Computed values

Q: What does rev-vdW-DF2//r2SCAN+rVV10 give for a neutral Pb atom on Ge's site in clean Ge(001)-2×1, strained by −3.0% in its plane (1.20 nm² cell) (remark: r2SCAN+rVV10 missed its lab check; includes a rearrangement of the surface)?
A: The energy change on moving the atom from the ninth to the second layer is -0.68 eV, the layer-9-to-layer-3 segregation energy, beneath-dimer-row position, negative values favour segregation is -0.40 eV and the segregation energy from the ninth to the fourth atomic layer (under a dimer row), negative if favourable is -0.14 eV.

Task: estimate the LAK on r2SCAN geometries result for a Ga atom (bonded to 5 O; 2.80 Å from the defect) at interstitial H (charge -1; as H on metal; nearest metals Ga at 1.5 Å, Ga at 2.7 Å, Ga at 2.8 Å, Ga at 2.9 Å and Ga at 3.1 Å) in amorphous In-Ga oxide (In:Ga = 1:5) (remark: such values missed their lab check; a learned potential made the glass; usually not the lowest form at this charge; the sign means little, as η is near 1).
Answer: ⁷¹Ga quadrupole coupling C_Q (eQV_zz/h) -25.2 MHz

Task: estimate the LAK on r2SCAN geometries result for a Ga atom (bonded to 4 O; 3.57 Å from the defect) at interstitial H (charge -1; as H on metal; nearest metals Ga at 1.6 Å, Ga at 2.5 Å, Ga at 2.9 Å, Ga at 3.0 Å and Ga at 3.2 Å) in amorphous Ga-Zn-O with Ga:Zn = 2:1 (remark: such values missed their lab check; a learned potential made the glass; usually not the lowest form at this charge).
Answer: ⁷¹Ga quadrupole coupling C_Q (eQV_zz/h) -16.9 MHz

Q: What does RPBE//rev-vdW-DF2 give for OH adsorbed on the (111) surface of rhodium precovered with 1.3 hfac per nm² (1.57 nm² cell, hfac: hexafluoroacetylacetonate) (remark: the same calculation in rev-vdW-DF2 missed its lab check on clean surfaces; the clean surface's cell may differ in width)?
A: The weakening of adsorption relative to the clean surface (positive if weaker) is -0.12 eV.

Q: What does DFT (r2SCAN) give for Cr at the coincidence interface of Cu(111) with Ta-terminated WC-type TaN(0001) (substituting for Cu 1.1 Å from the interface plane, one solute atom per 0.66 nm², matched at 4:3 surface cells, rotated by 30°, TaN strained by -0.6% and -0.6%) (remark: not checked against measurements; an idealized interface, with no sites tried inside the TaN)?
A: The dopant or impurity segregation energy, bulk Cu substitutional site as zero (negative if trapped) is 0.13 eV.

Task: estimate the hybrid DFT (HSE06) result for Au on Al's site in α-Al2O3 in R-3c (charge 0, spin 1, about C3 symmetry, nucleus: O with 3 Al at 1.84 to 2.00 Å and 1 Au at 2.16 Å, 2.16 Å from the atom with the most spin, mean of 3 alike).
Answer: ¹⁷O principal hyperfine coupling constant (smallest in magnitude) -21.3 MHz, oxygen-17 hyperfine interaction tensor eigenvalue with the middle absolute value -21.3 MHz, largest-magnitude principal value of the ¹⁷O hyperfine tensor -67.0 MHz and A_iso^core(¹⁷O) 12.2 MHz

Q: What does DFT (r2SCAN) give for the recoil ejection of O from the surface of Si0.5Ge0.5(100) (2×1), H-capped on every dimer atom, with 3.3 nm⁻² of extra O added (T = 0 K, cell area A = 1.22 nm², outward recoil ⊥ surface, O bound to 2 substrate Si atoms, height −1.36 Å relative to the topmost atom)?
A: The average O-Si bond length to the surface before the kick is 1.64 angstrom and the Bader partial charge on the recoil oxygen atom before it is kicked is -1.62 e.

Q: What does optB88-vdW//rev-vdW-DF2 give for the reaction [CH3][N]1[SiH]2[N]([CH3])[C]12[CH3]* → [CH3][N]1[Si]2[N]([CH3])[C]12[CH3]* + H* on Co(0001) (remark: the same calculation in rev-vdW-DF2 missed its lab check; it probably has a faster way to split)?
A: The activation barrier relative to the adsorbed reactant is 0.01 eV and the saddle-point energy with respect to the gaseous reactant is -3.32 eV.